## orthorhombic Fr2Be3S4 [Ibam]
r2SCAN meta-GGA results
valence-band separation E_v1 − E_v2: 0.00 eV

## Ag2TcO2F4 [C2/m]
r2SCAN meta-GGA results
net spin moment: 0.11 μB per atom

## cubic CsKTlBi [F-43m]
HSE06 hybrid DFT results
calculated band gap: 0.15 eV

## monoclinic Tl2PbHgO2 [P2_1/m]
r2SCAN+rVV10 results
average net Bader charge per Tl atom: 0.60 e
average net Bader charge per Pb atom: 1.24 e
average net Bader charge per Hg atom: -0.06 e
average net Bader charge per O atom: -1.18 e

## orthorhombic Ta2O5 [Pmma]
HSE06 hybrid DFT results
calculated band gap: 3.50 eV
experimental value: Ta2O5 (phase not stated): band gap = 3.9 eV

## orthorhombic BiSbSe3 [Pnma]
r2SCAN+rVV10 results
bulk-to-shear modulus ratio: 2.82
longitudinal sound velocity v_L: 2.62 km/s
shear sound velocity: 1.29 km/s
mean sound velocity v_m: 1.45 km/s
θ_D: 139 K
minimum phonon thermal conductivity: 0.30 W m-1 K-1

## monoclinic K3Sb2 [C2/c]
r2SCAN+rVV10 results
Drude plasma frequency: 1.50 eV
Fermi-surface rms average of v_F: 2.08 ×10⁵ m/s
product of electrical resistivity ρ and carrier mean free path λ: 48.6 ×10⁻¹⁶ Ω m²
smallest principal plasma frequency: 1.29 eV
maximum Drude plasma frequency: 1.71 eV
best-axis ρλ: 39.5 ×10⁻¹⁶ Ω m²

## orthorhombic La3Rh2Al9 [Immm]
r2SCAN meta-GGA results
average net Bader charge per La atom: 1.29 e
average net Bader charge per Rh atom: -2.36 e
average net Bader charge per Al atom: 0.09 e

## cubic Hf2Mn [Fd-3m]
r2SCAN meta-GGA results
average net Bader charge per Hf atom: 0.69 e
average net Bader charge per Mn atom: -1.38 e

## BaNiCo2Cl8 [P-3]
r2SCAN+U results
saturation magnetization: 0.16 T

## rhombohedral Li3BaTcN3 [R-3]
r2SCAN meta-GGA results
main component V_zz of the EFG tensor at N: -2.60 ×10²¹ V/m²
electric field gradient asymmetry η at the nitrogen nucleus: 0.07
abs(C_Q) for N: 1.29 MHz
N NQR frequency ν_NQR (highest line): 0.986 MHz

## monoclinic SrGa2Cl8 [P2/c]
r2SCAN+rVV10 results
mean atomic volume: 27.4 Å³/atom

## monoclinic KSnSbTe3 [P2_1/m]
r2SCAN+rVV10 results
centre of gravity of the occupied Sb 5s states with respect to the top of the valence band: -8.81 eV
per-atom electron population of the occupied Sb(5p) states: 2.6
per-atom electron population of the occupied Te(5s) states: 1.8
centre of gravity of the occupied Te 5s states with respect to the top of the valence band: -11.09 eV
per-atom electron population of the occupied Te(5p) states: 4.5
centre of gravity of the occupied Te 5p states with respect to the top of the valence band: -2.48 eV

## orthorhombic Sc5Mg4Pd2 [Pbam]
r2SCAN meta-GGA results
avg. Bader vol. (Sc): 15.7 Å³
avg. Bader vol. (Mg): 20.5 Å³
avg. Bader vol. (Pd): 37.3 Å³

## ZrVSi2O7 [C2]
r2SCAN+U results
ΔE_hull: 53 meV atom⁻¹
crystal density: 3.99 g/cm^3

## hexagonal LaHfAu2Ga2 [P-6m2]
r2SCAN meta-GGA results
calculated band gap: 0.00 eV